{"formula": "added carbon atom in amorphous TaC", "case": "one model cell, minimum-energy site, neighbouring Ta atoms at 2.13, 2.15, 2.19, 2.20 and 2.36 Å", "xc": "r2SCAN", "remark": "a most stable site has a host atom moved to another place, and a lower one may have been missed; a learned potential made the glass", "Bader charge on C [e]": -1.66, "estimated carbon partial volume v_C [Å3]": 3.5, "largest displacement of any host atom (here C) [angstrom]": 2.07}
{"formula": "an extra Ge atom in organosilicate glass (SiCOH) with one methyl group to each Si", "case": "charge +2, mean over cells' lowest sites", "xc": "r2SCAN", "remark": "this method missed its lab check; the glass is a bond-switching model", "shortest Ge–X distance (X = any atom) [angstrom]": 1.88}